DFT results

We ran HSE06 on ZnAl2O4 (Cmcm) and found that its calculated smallest direct gap is 5.651 eV.
We ran r2SCAN on TaNbSi3C5 (P3m1) (uniaxial [1-100] strain of -2%) and found that its density of states within about 0.2 eV of the Fermi level is 0.324 states/eV per atom, its energy relative to the unstrained cell is 5.703 meV/atom and its uniaxial stress, positive in tension is -7.491 GPa.
We ran LDA on PtN2O2 (R-3m) (remark: doubtful: it includes the strain energy of another functional's geometry) and found that its energy of formation is -0.5 eV per atom.
We ran SG4 on ZrNiSi (P-62m) and found that its volume is 15 Å³ per atom.
When Al2InGaSe2S2 (P1) is calculated with PET-OMat-S+D3(BJ) (machine-learned potential) (remark: doubtful: it relaxed to a cell whose proportions differ from the given one's by over 8%), the bulk modulus is 22 GPa.
When Li6PO5Br (F-43m) is calculated with SG4, the volume is 11 Å³ per atom.
When MnMoRh2 (P4/mmm) is calculated with PBEsol (remark: not the ground state), the energy of formation is -0.1 eV per atom.
When Au8InSn2 (C2/m) is calculated with LDA, the density of states within about 0.4 eV of the Fermi level is 0.329 states/eV per atom.